Calculated properties

crystal & symmetry & system & method & remark & result & experimental value \\
\hline
MnPd5 & P4/mmm & - & PBEsol & not the ground state & polycrystalline transverse sound velocity 2.285 km/s; Debye temperature derived from elastic moduli 314.4 K & - \\
iron & Fm$\bar{3}$m & under 2.5 GPa pressure & r2SCAN & doubtful & electronic density of states near the Fermi level (within about 0.2 eV) 1.576 states/eV per atom; ⟨v$_F$⟩ 3.823 10⁵ m/s; Hill shear modulus 189.8 GPa; polycrystalline Young's modulus (Hill) 477.1 GPa; elastic constant C$_{11}$ 470.9 GPa; elastic constant C$_{12}$ 254.3 GPa & Fe (Im-3m) at ambient pressure: shear modulus 80 GPa (average value for common material), Young's modulus 210 GPa (welded) \\